Calculated properties

compound	system	functional	remark	calculated host bandgap before doping [eV]
heavily bismuth-doped 4H-SiC (P6_3mc) with 1.56% carbon-site substitution (7.6×10²⁰ cm⁻³)	ordered array of neutral impurities on hexagonal (h) sites, 4 nearest-neighbor Si, pure host's r2SCAN lattice, local symmetry 3m, spin-orbit coupling neglected	HSE06 on r²SCAN geometries	not checked against measurements	3.136